Computed values

According to HSE06 on r2SCAN geometries, a Ga atom (neighbours O at 1.80, 1.84, 1.87 and 1.91 Å; nearest metal Zn at 3.09 Å; 4.81 Å from the defect) at an O vacancy holding one H (charge 0; as H on metal; the missing O was bonded to 3 Ga; nearest metals Ga at 1.6 Å, Ga at 2.0 Å, Ga at 2.1 Å, Zn at 3.2 Å and Zn at 3.3 Å) in amorphous Ga-Zn oxide (Ga:Zn = 1:1) (remark: a learned potential made the glass; it may ionize in a larger cell; this form is never the stable one in HSE06) has a spin-up minus spin-down s-electron count in the atomic PAW sphere of 0.002 electrons, an α minus β p-electron population in the atom's PAW sphere of 0.002 electrons and a d-orbital spin population in the atom's PAW sphere of 0.001 electrons. According to HSE06 on r2SCAN geometries, an O atom (neighbours Ga at 2.01 Å (which has 5 O), Ga at 2.02 Å (5 O), In at 2.22 Å (6 O), In at 2.25 Å (4 O); 4.38 Å from the defect) at an O vacancy holding one H (charge 0; as H on metal; the missing O was bonded to 1 In and 2 Ga; nearest metals In at 2.1 Å, Ga at 2.1 Å, Ga at 2.2 Å, Ga at 3.1 Å and In at 3.4 Å) in amorphous In-Ga oxide (In:Ga = 1:1) (remark: a learned potential made the glass; this form is never the stable one in HSE06) has a spin-up minus spin-down s-electron count in the atomic PAW sphere of 0.005 electrons and an α minus β p-electron population in the atom's PAW sphere of 0.052 electrons. At the LAK on r2SCAN geometries level, an O atom (neighbours Ga at 1.84 Å (which has 3 O), Ga at 1.85 Å (4 O), In at 2.21 Å (6 O); 2.74 Å from the defect) at an O vacancy (charge +1; the missing O was bonded to 1 In and 2 Ga; nearest metals Ga at 1.6 Å, In at 1.8 Å, Ga at 2.6 Å, Ga at 3.3 Å and In at 3.4 Å) in a-InGaO (In:Ga = 1:2) (remark: a learned potential made the glass; this form is never the stable one in HSE06) shows a spin-up minus spin-down s-electron count in the atomic PAW sphere of 0.004 electrons and an α minus β p-electron population in the atom's PAW sphere of 0.061 electrons. According to LAK on r2SCAN geometries, a Ga atom (neighbours O at 1.84, 1.84 and 1.86 Å; nearest metal Ga at 2.70 Å; 1.93 Å from the defect) with the most spin in its sphere at an O vacancy holding one H (charge 0; as H on metal; the missing O was bonded to 3 Ga and 1 Zn; nearest metals Ga at 1.6 Å, Ga at 1.9 Å, Ga at 2.0 Å, Zn at 2.6 Å and Ga at 3.5 Å) in amorphous Ga-Zn oxide (Ga:Zn = 5:1) (remark: a learned potential made the glass; this form is never the stable one in HSE06) has a spin-up minus spin-down s-electron count in the atomic PAW sphere of 0.109 electrons, an α minus β p-electron population in the atom's PAW sphere of 0.118 electrons and a d-orbital spin population in the atom's PAW sphere of 0.013 electrons. At the HSE06 on r2SCAN geometries level, a Zn atom (neighbours O at 1.83 and 1.87 Å; nearest metal Ga at 2.62 Å; 2.04 Å from the defect) at an O vacancy holding one H (charge 0; as H on metal; the missing O was bonded to 2 Ga and 2 Zn; nearest metals Zn at 2.0 Å, Zn at 2.1 Å, Ga at 2.1 Å, Ga at 2.3 Å and Zn at 3.1 Å) in amorphous phase of In-Ga-Zn-O with 1:3:6 cation stoichiometry (remark: a learned potential made the glass; this form is never the stable one in HSE06) shows a spin-up minus spin-down s-electron count in the atomic PAW sphere of 0.042 electrons, an α minus β p-electron population in the atom's PAW sphere of 0.064 electrons and a d-orbital spin population in the atom's PAW sphere of 0.023 electrons. At the HSE06 on r2SCAN geometries level, an In atom (neighbours O at 2.06, 2.12 and 2.28 Å; nearest metal Ga at 2.80 Å; 1.72 Å from the defect) at an O vacancy with one H 3.0 Å away (charge 0; as a hydroxyl; the missing O was bonded to 1 In and 2 Ga; the metals nearest to the vacant site are Ga at 1.4 Å, In at 1.7 Å, Ga at 1.7 Å, Ga at 3.3 Å and Ga at 3.4 Å) in amorphous phase of In-Ga-Zn-O with 1:4:1 cation stoichiometry (remark: a learned potential made the glass; it may ionize in a larger cell) shows a spin-up minus spin-down s-electron count in the atomic PAW sphere of 0.138 electrons, an α minus β p-electron population in the atom's PAW sphere of 0.038 electrons and a d-orbital spin population in the atom's PAW sphere of 0.001 electrons. At the LAK on r2SCAN geometries level, an O atom (neighbours Ga at 1.86 Å (which has 4 O), Ga at 1.91 Å (3 O), In at 2.07 Å (5 O); 2.64 Å from the defect) at an O vacancy with one H 2.4 Å away (charge 0; as H on metal; the missing O was bonded to 3 In and 1 Ga; the metals nearest to the vacant site are Ga at 1.6 Å, In at 2.3 Å, In at 2.5 Å, In at 3.6 Å and Ga at 3.8 Å) in amorphous phase of In-Ga-Zn-O with 3:1:1 cation stoichiometry (remark: a learned potential made the glass; it may ionize in a larger cell; this form is never the stable one in HSE06) shows a spin-up minus spin-down s-electron count in the atomic PAW sphere of 0.014 electrons and an α minus β p-electron population in the atom's PAW sphere of 0.056 electrons. According to DFT-r2SCAN, a Ga atom (neighbours O at 1.81, 1.88, 1.88 and 1.89 Å; nearest metal Ga at 2.88 Å; 2.05 Å from the defect) at an O vacancy (charge +1; the missing O was bonded to 2 Ga and 2 Zn; nearest metals Zn at 1.8 Å, Zn at 1.8 Å, Ga at 2.1 Å, Ga at 2.4 Å and Ga at 3.5 Å) in a-GaZnO (Ga:Zn = 2:1) (remark: a learned potential made the glass; this form is never the stable one in HSE06) has a spin-up minus spin-down s-electron count in the atomic PAW sphere of 0.003 electrons, an α minus β p-electron population in the atom's PAW sphere of 0.001 electrons and a d-orbital spin population in the atom's PAW sphere of 0.005 electrons. At the HSE06 on r2SCAN geometries level, an O atom (neighbours Ga at 1.93 Å (which has 3 O), In at 2.15 Å (6 O), In at 2.22 Å (5 O); 2.9 Å from the defect) at an O vacancy holding one H (charge 0; as H on metal; the missing O was bonded to 1 In, 2 Ga and 1 Zn; nearest metals Ga at 1.8 Å, In at 1.9 Å, Zn at 2.6 Å, Ga at 2.6 Å and In at 3.6 Å) in amorphous In-Ga-Zn oxide (In:Ga:Zn = 1:2:1) (remark: a learned potential made the glass; this form is never the stable one in HSE06) shows a spin-up minus spin-down s-electron count in the atomic PAW sphere of 0.007 electrons and an α minus β p-electron population in the atom's PAW sphere of 0.069 electrons. At the HSE06 on r2SCAN geometries level, an In atom (neighbours O at 2.06, 2.09, 2.11, 2.17 and 2.19 Å; nearest metal Ga at 3.17 Å; 4.07 Å from the defect) at an O vacancy with one H 4.0 Å away (charge 0; as H on metal; the missing O was bonded to 2 In and 2 Zn; the metals nearest to the vacant site are Ga at 1.8 Å, In at 2.0 Å, Zn at 2.1 Å, Zn at 2.8 Å and Zn at 3.3 Å) in amorphous In-Ga-Zn oxide (In:Ga:Zn = 1:1:2) (remark: a learned potential made the glass; this form is never the stable one in HSE06) shows a spin-up minus spin-down s-electron count in the atomic PAW sphere of 0.002 electrons, an α minus β p-electron population in the atom's PAW sphere of 0.001 electrons and a d-orbital spin population in the atom's PAW sphere of 0.000 electrons. At the LAK on r2SCAN geometries level, an In atom (neighbours O at 2.09, 2.16 and 2.18 Å; H at 1.87 Å; nearest metal In at 3.26 Å; 1.87 Å from the defect) at an O vacancy with one H 3.3 Å away (charge 0; as H on metal; the missing O was bonded to 1 In and 2 Zn; the metals nearest to the vacant site are In at 2.0 Å, In at 2.0 Å, In at 2.6 Å, In at 2.7 Å and In at 3.8 Å) in amorphous In-Zn oxide (In:Zn = 2:1) (remark: a learned potential made the glass; it may ionize in a larger cell; this form is never the stable one in HSE06) shows a spin-up minus spin-down s-electron count in the atomic PAW sphere of 0.045 electrons, an α minus β p-electron population in the atom's PAW sphere of 0.042 electrons and a d-orbital spin population in the atom's PAW sphere of 0.009 electrons. According to DFT-r2SCAN, an In atom (neighbours O at 2.03, 2.08, 2.09 and 2.13 Å; nearest metal Zn at 3.26 Å; 5.42 Å from the defect) at an O vacancy holding one H (charge 0; as H on metal; the missing O was bonded to 2 In, 1 Ga and 1 Zn; nearest metals In at 1.9 Å, In at 2.5 Å, Zn at 2.6 Å, Ga at 2.9 Å and Zn at 3.4 Å) in amorphous InGaZnO4 of low density (4.75 g/cm³) (remark: a learned potential made the glass; it may ionize in a larger cell; this form is never the stable one in HSE06) has a spin-up minus spin-down s-electron count in the atomic PAW sphere of 0.006 electrons, an α minus β p-electron population in the atom's PAW sphere of 0.001 electrons and a d-orbital spin population in the atom's PAW sphere of 0.000 electrons. According to LAK on r2SCAN geometries, an O atom (neighbours Ga at 1.86 Å (which has 4 O), Ga at 1.88 Å (3 O), Ga at 1.95 Å (5 O); 2.89 Å from the defect) at an O vacancy holding one H (charge 0; as H on metal; the missing O was bonded to 3 Ga; nearest metals Ga at 1.7 Å, Ga at 2.5 Å, Ga at 2.7 Å, Ga at 3.2 Å and Ga at 3.7 Å) in amorphous Ga2O3 (remark: a learned potential made the glass; this form is never the stable one in HSE06) has a spin-up minus spin-down s-electron count in the atomic PAW sphere of 0.009 electrons and an α minus β p-electron population in the atom's PAW sphere of 0.050 electrons. According to LAK on r2SCAN geometries, a Ga atom (neighbours O at 1.83, 1.89, 1.91, 1.92 and 2.11 Å; nearest metal Ga at 2.71 Å; 4.63 Å from the defect) at an O vacancy (charge +1; the missing O was bonded to 2 Ga and 1 Zn; nearest metals Zn at 1.4 Å, Ga at 2.1 Å, Ga at 2.5 Å, Ga at 2.7 Å and Ga at 3.3 Å) in a-GaZnO (Ga:Zn = 1:2) (remark: a learned potential made the glass; this form is never the stable one in HSE06) has a spin-up minus spin-down s-electron count in the atomic PAW sphere of 0.002 electrons, an α minus β p-electron population in the atom's PAW sphere of 0.000 electrons and a d-orbital spin population in the atom's PAW sphere of 0.001 electrons. According to DFT-r2SCAN, an In atom (neighbours O at 2.06, 2.13 and 2.19 Å; nearest metal Ga at 3.12 Å; 2.06 Å from the defect) with the most spin in its sphere at an O vacancy (charge +1; the missing O was bonded to 1 In and 2 Ga; nearest metals In at 2.1 Å, Ga at 2.2 Å, Ga at 2.4 Å, Ga at 2.8 Å and Ga at 2.8 Å) in a-InGaO (In:Ga = 1:5) (remark: a learned potential made the glass; this form is never the stable one in HSE06) has a spin-up minus spin-down s-electron count in the atomic PAW sphere of 0.209 electrons, an α minus β p-electron population in the atom's PAW sphere of 0.081 electrons and a d-orbital spin population in the atom's PAW sphere of 0.004 electrons. At the LAK on r2SCAN geometries level, an In atom (neighbours O at 2.07, 2.12, 2.19, 2.26 and 2.37 Å; H at 2.06 Å; nearest metal Ga at 3.16 Å; 2.06 Å from the defect) at an O vacancy with one H 2.8 Å away (charge 0; as H on metal; the missing O was bonded to 2 In and 1 Ga; the metals nearest to the vacant site are Ga at 1.8 Å, Ga at 2.3 Å, In at 2.4 Å, Zn at 2.5 Å and In at 2.9 Å) in amorphous phase of In-Ga-Zn-O with 4:2:3 cation stoichiometry (remark: a learned potential made the glass; it may ionize in a larger cell; this form is never the stable one in HSE06) shows a spin-up minus spin-down s-electron count in the atomic PAW sphere of 0.004 electrons, an α minus β p-electron population in the atom's PAW sphere of 0.007 electrons and a d-orbital spin population in the atom's PAW sphere of 0.005 electrons.